First-principles data

crystal  space group  case  method  remark  result
non-crystalline Na$_{2}$Si$_{2}$O$_{5}$  -  reaction Si-O + H2O → Si-OH + H-O of one molecule with one Si-O bond, at one 1.56 Å bond picked as typical, with the attacked Si bonded to 4 O, and the leaving O to 1 Si and 3 Na at angles of 112°, 113° and 144° to the bond  transition-state theory on r2SCAN+rVV10  not checked against measurements; a learned potential made the glass; other bonds change too; the search is unsure in glasses with a metal; the attacked bond doesn't fully break; includes a lasting rearrangement of the glass; no tunnelling or back reaction  reaction rate per bond at 400 °C in equilibrium with a gas reservoir at 1 bar (log10 of the value in s⁻¹) -2.9; reaction rate per bond at 900 °C in equilibrium with a gas reservoir at 1 bar (log10 of the value in s⁻¹) 0.5
LuRhIn  Pnma, No. 62  r2SCAN structure, axes b < a < c  LAK + Boltzmann transport with a constant mean free path  not checked against measurements  orbital contribution to the transverse MR ratio (3-axis avg., B·λ = 100 T·nm) 1.9 %; orbital contribution to the transverse MR ratio (3-axis avg., B·λ = 1000 T·nm) 46 %; orbital contribution to the longitudinal magnetoresistance at Bλ = 100 T nm, averaged over x, y and z 1.1 %; orbital contribution to the longitudinal magnetoresistance at Bλ = 1000 T nm, averaged over x, y and z 22 %
a shorted capacitor of polar (Pca21) Hf0.5Zr0.5O2 (001) between Ta(001) electrodes  -  8 cation planes thick, ordered alloy, bcc Ta strained to fit the film, abrupt single-domain model, polarization counted from cubic fluorite  r2SCAN+rVV10  not checked against measurements  min. principal electrode strain for lattice matching to the film (tensile > 0) -3.3 %; first principal strain ε$_{1}$ of the electrode lattice-matched to the film (tension positive) 0.7 %
PdBi  P6$_{3}$/mmc, No. 194  (10-11) top surface, current along [-12-10], single crystal with fully diffuse surfaces  r2SCAN + a Boltzmann size-effect model  not checked against measurements; its bulk resistivity comes from a calculation that missed its lab check  film resistivity ρ at t = 5 nm, T = 295 K 20.9 uOhm cm; film resistivity ρ at t = 10 nm, T = 295 K 15.6 uOhm cm; film resistivity ρ at t = 20 nm, T = 295 K 13.0 uOhm cm
In-Ga-Zn oxide (amorphous, 2:2:1 metal atomic ratio)  -  O atom (bonded to 2 In and 1 Ga at 1.86 to 2.12 Å), defect-free, quenched sample 1  HSE06 on r2SCAN geometries  such values missed their lab check; a learned potential made the glass  ¹⁷O quadrupolar coupling constant C_Q 5.76 MHz
amorphous InGaZnO$_{4}$ with a low mass density of 5.53 g cm⁻³  -  In atom (bonded to 5 O; 3.64 Å from the defect) at an O vacancy holding one H (charge +1; as H on metal; the missing O was bonded to 1 In and 2 Ga; nearest metals Ga at 1.8 Å, Ga at 1.8 Å, In at 2.2 Å, Zn at 3.4 Å and In at 3.4 Å)  DFT (r2SCAN)  such values missed their lab check, which had only other elements; a learned potential made the glass; the sign means little, as η is near 1  ¹¹⁵In NQCC (C_Q) -193 MHz; EFG asymmetry parameter η 0.91
In-Ga-Zn oxide (amorphous, 2:1:1 metal atomic ratio)  -  O atom (bonded to 3 In and 1 Zn; 2.76 Å from the defect) at interstitial H (charge -1; as a hydroxyl; nearest metals In at 2.5 Å, In at 2.7 Å, Zn at 2.7 Å, In at 2.8 Å and Ga at 3.0 Å)  LAK on r2SCAN geometries  such values missed their lab check; a learned potential made the glass; metals trap two of the electrons, and in HSE06 such forms are almost never as stable as charge +1; includes a lasting rearrangement of the glass  ¹⁷O quadrupolar coupling constant C_Q 3.13 MHz
In-doped tetragonal (P42/nmc) ZrO$_{2}$ with In on 12.5% of cation sites and compensating vacancies on 3.12% of O sites  -  stress-free, one quasi-random Zr28In4O62 cell  DFT (r2SCAN)  the same calculation in r2SCAN+rVV10 missed its lab check  energy difference from the polar Pca2_1 phase, E − E(Pca2_1) -3.5 meV per formula unit
the gas-phase dissociative ionization e⁻ + RhCp(CO)(N2) → RhCp(N2) + CO⁺ + 2 e⁻  -  -  PBE0-D3(BJ)//ωB97X-D3(BJ)  not checked against measurements; a ground state's spin is unsure  E$_{th}$ (thermochemical, 0 K) 16.24 eV
wurtzite Al$_{0.67}$Sc$_{0.33}$N doped with 4.17% B on the cation sites  -  stress-free, one quasi-random Al30Sc16B2N48 cell  DFT (LDA)  -  static relative permittivity ε$_{r}$ normal to c at constant strain 10.19; static k value along c at fixed strain 15.58
bare Cu(111) slab  -  C atom (bonded to 2 H and 2 C; one of 2 alike) of intact adsorbed BuSH, coverage 1.14 per nm²  r2SCAN ΔSCF on r2SCAN+rVV10 geometries  not checked against measurements  initial-state part of the C 1s shift (relative to C bonded to 2 H and 2 C in gaseous BuSH, 1.52 and 1.53 Å from its heavy neighbours, after adding the adsorbate-free surface's work function) 0.96 eV
first transition state in the aqueous cleavage of the Ge-Ge bond of Ge(GeH3)2(OH)-GeH3 (a cluster model of germanium) by HF2⁻  -  3 further explicit waters, etchant at 1 mol/L, direct path with no adduct; at this point: Ge-F forms and Ge-Ge breaks  ωB97M-V/SMD//B3LYP-D4  -  Wiberg bond order between the central Ge and the leaving Ge 0.15; IAO atomic charge at the Ge centre 0.90 e; IAO partial charge of the leaving germanium atom -0.37 e; Wiberg bond index of the forming Ge–F bond 0.51
a regular Hf-O bond near the interface of amorphous HfO2 on amorphous InGaZn4O7  -  1.7 Å into the amorphous HfO2 from interface 2, total charge 0, reaction: among the atoms of Hf-O + HF, a step that breaks In-F, Zn-F, Hf-O, Hf-O and O-H and forms Zn-O, O-H, Hf-F and Hf-F  r2SCAN+rVV10  one path at one site in one model; a more direct path may be much lower; may include a change elsewhere in the stack; not checked against measurements  barrier for the forward reaction 1.92 eV; backward barrier 0.95 eV
pristine (0001) facet of β-phase Si$_{3}$N$_{4}$  -  surface Si atom (bonded to 3 N, and to F of the adsorbate; 0.2 Å below the adsorbate-free surface's top heavy atom; one of 3 alike) beside reacted WF6 (split into F4W (on N and Si) and 2 × F (on Si)), coverage 0.67 per nm²  PBEsol ΔSCF on r2SCAN+rVV10 geometries  its lab check passed, but had no case like this; the surface is metastable, as it has a lower form; other products may be lower  Si 2p3/2 XPS peak position on a binding-energy scale zeroed at the adsorbate-free surface's vacuum level and calibrated with one measured line 107.28 eV; Si 2p3/2 core-level shift with respect to the substrate line 0.56 eV
alpha-Al2O3  R-3c  vacancy of Al, charge -2, spin 1/2, about C1 symmetry, nucleus: O with 3 Al at 1.87 to 1.99 Å, with the most spin  hybrid DFT (HSE06)  -  atomic p spin population ρ$_{p}$ (PAW sphere) 0.653 electrons
Zr–Mo pair (neutral atoms, isolated)  -  lowest electronic state found, spin-unrestricted  scalar-relativistic r2SCAN  -  N↑ − N↓ at 1 Å separation 0.00; N↑ − N↓ at 1.1 Å separation 0.00; N↑ − N↓ at 1.2 Å separation 0.00; N↑ − N↓ at 1.3 Å separation 0.00; N↑ − N↓ at 1.4 Å separation 0.00; N↑ − N↓ at 1.5 Å separation 0.00
dissociation of adsorbed MoO(OH)Cl$_{2}$ into adsorbed MoOCl$_{2}$ and OH on the Si-terminated Mo$_{3}$Si(110) surface  -  -  harmonic transition-state theory on rev-vdW-DF2  this method missed its lab check on barriers  log10(k$_{1}$/s⁻¹), forward step, T = 200 °C 8.8; log10(k$_{1}$/s⁻¹), forward step, T = 300 °C 9.6; log10(k$_{1}$/s⁻¹), forward step, T = 400 °C 10.1; log10 of the reverse rate constant in s⁻¹ at 300 °C, per site at unit coverages 8.4
adsorbate-free CoSi$_{2}$(111) cut to expose an intact Si-Co-Si sandwich layer  -  surface Co atom (bonded to 7 Si, and to Al of the adsorbate; 0.6 Å below the adsorbate-free surface's top heavy atom; one of 3 alike) beside reacted AlMe3 (split into CH3Al (on Co and Si) and 2 × CH3 (on Si)), coverage 0.91 per nm²  RPBE ΔSCF on r2SCAN+rVV10 geometries  its lab check passed, but had no case like this; other products may be lower  Co 2p3/2 core-level shift with respect to the substrate line -0.32 eV
initially bare RuAl(110), after adsorbing 16.0 O per nm²  -  1.00 nm² cell  r2SCAN+rVV10  a rebuilt layer, which a real surface needn't reach; from a provisional projection; r2SCAN+rVV10's magnetism here may be an artefact  initial mean ICOHP of intact Al–Ru backbonds, surface Al later bonded to 3 added O -1.80 eV; mean ICOHP per intact Al–Ru back bond in the modified surface, surface Al carrying 3 added O -1.47 eV
Si(100)-(2×1), with one NH2 and one H on each dimer, and every NH2 on the same side of the row  -  reaction N-H* + MgCp2 → N-Mg(C5H5)* + CpH (first ligand exchange), 1.18 nm² cell  HSE06-D3(BJ)//r2SCAN+rVV10  not checked against measurements  overall reaction energy ΔE (isolated reactants → isolated products) -0.14 eV; energy of the adsorbed products relative to the separated reactants, prior to desorption -0.56 eV; energy required to desorb the gaseous product 0.42 eV
the reaction CH2C(O)CHCHC(CC)CC* → CH2C(O)CHCC(CC)CC* + H* on Ru(10-11)  -  -  rev-vdW-DF2  this method missed its lab check  E$_{TS}$ − E$_{IS}$, with the adsorbed reactant as initial state 0.93 eV
the aqueous cleavage of the Si-N bond of Si(NH2)F2-NH2 (a cluster model of silicon nitride) by OH⁻  -  3 further explicit waters, etchant at 1 mol/L, associative path  ωB97M-V/SMD//B3LYP-D4  this method missed its lab check  product complex (PC) electronic energy relative to infinitely separated reactants -156.8 kJ/mol
bixbyite In$_{2}$O$_{3}$  Ia-3, No. 206  nitrogen-for-oxygen substitution complexed with an indium vacancy, charge +4, C1 symmetry, local vibrational mode: the highest of 6 found about its light atoms  PBEsol at r2SCAN's lattice  its lab check passed, but had no case like this; further local modes may be missing  ω$_{harm}$ 1478 cm⁻¹
rutile TiO$_{2}$ with 1 Ti replaced by Sn in a supercell of 8 formula units  -  (101) film clamped to the lattice of RuO2, space group P-1, the ideal rutile cell's axes  DFT (LDA)  the same calculation in r2SCAN+rVV10 missed its lab check; functionals disagree on whether it's polar; for one orientation of the dopants; r2SCAN+rVV10 missed a lab check of how strain shifts anatase's soft mode; undoped rutile TiO2 comes out much too soft  frequency of the soft mode polarized along a 47 cm⁻¹; soft-mode frequency along the b axis 47 cm⁻¹; wavenumber of the soft transverse optical phonon polarised along c 47 cm⁻¹; fractional soft-mode contribution to ε$_{ion}$ along a 0.63; soft-mode fraction of the ionic dielectric tensor component ε$_{ion}$,bb 0.46; relative weight of the soft mode in the phonon part of the permittivity (E ∥ c) 0.12
C at the Ru(0001)/Ti(0001) coincidence interface  -  one solute atom per 1.01 nm², matched at 16:13 surface cells, rotated by 13.9°, Ti strained by 2.2% and 2.2%  DFT (r2SCAN)  not checked against measurements; an idealized interface, with no sites tried inside the Ti; a lower, rearranged form isn't counted; the conductor would break within itself first  interstitial-solute segregation energy to the Ru fracture surface from bulk ruthenium (negative for favorable segregation) -1.79 eV
amorphous In-Ga-O (In:Ga = 1:5) containing one interstitial N$_{2}$ molecule  -  mean over sites beside voids, Fermi level at the conduction band minimum, against N2 gas  hybrid DFT (HSE06)  a learned potential made the glass; not checked against measurements; without dispersion  formation energy of the defect in the 0 charge state 1.36 eV
bare cubic TaN(100), distorted  -  -  r2SCAN+rVV10  the slab's magnetism may be an artefact; a soft, vacancy-free slab, unlike the real crystal  WF 3.3 eV
reaction Mo((CH3)3CN)2(N(CH3)2)2* → Mo((CH3)3CN)(N(CH3)2)2* + (CH3)3CN* on Mo(110) precovered with 9.1 NH per nm²  -  1.75 nm² cell  harmonic transition-state theory on RPBE//rev-vdW-DF2  it may split as it lands; the layer rearranges into a higher form than its reference, and a lower one may exist; may be too fast, as any rise to the separated fragments isn't counted; the reactant is unbound in this method, so this means little  log10(k$_{1}$/s⁻¹), forward step, T = 200 °C -46.0; log10(k$_{1}$/s⁻¹), forward step, T = 300 °C -37.0; log10(k$_{1}$/s⁻¹), forward step, T = 400 °C -30.7
ZrO$_{2}$:Ge (Pca2₁, Ge on 6.25% of cation sites)  -  (111) film at -2% biaxial strain, one quasi-random Zr30Ge2O64 cell, uniform polarization reversal with the polar and spacer layers swapping roles  DFT (r2SCAN)  the same calculation in r2SCAN+rVV10 missed its lab check; probably an upper bound; real films switch at far lower fields  forward intrinsic coercive field (maximum-slope estimate from the switching path) 6.8 MV/cm; intrinsic coercive field from the maximum slope of the switching path, backward 6.9 MV/cm
GaN  -  interstitial tungsten atom, net spin 0 μB at charge +4 and 1 μB at charge +3, in a metastable form at charge +3  DD-r2SCAN  the carrier changes its orbital on the way; such barriers missed their lab check, and real ones can be far lower  Marcus barrier for conduction-band electron capture by the +4 charge state 0.38 eV; ΔE$_{b}$ for hole capture, q = +3 (classical, from potential energy curves along the configuration coordinate) 0.14 eV; nonradiative hole capture barrier in the Marcus approximation, charge state +3 before capture 0.09 eV
chemisorbed O atom on acac-modified Rh(111) (ligand density 1.9 nm⁻²)  -  1.57 nm² cell, acac: acetylacetonate  RPBE//rev-vdW-DF2  the same calculation in rev-vdW-DF2 missed its lab check on clean surfaces; the clean surface's cell may differ in width  ΔE$_{ads}$ relative to the clean surface (positive = weaker adsorption) 0.13 eV
organosilicate glass (SiCOH) with one methyl group to each Si (modelled as Si22C22O33H66)  -  reaction Si-O + NH3 → Si-NH2 + H-O of one molecule with one Si-O bond, at one 1.62 Å bond picked as typical, with the attacked Si bonded to 3 O and 1 C, and the leaving O to 2 Si at an angle of 150° to the bond  PBE0-D3(BJ) on r2SCAN+rVV10 geometries  barely checked against measurements; the glass is a bond-switching model; probably about 0.2 eV too low, to judge by coupled cluster on molecules  E$_{TS}$ (vs. free gas + empty glass) 1.52 eV; ΔE‡ relative to the molecule's lowest minimum beside the bond 1.67 eV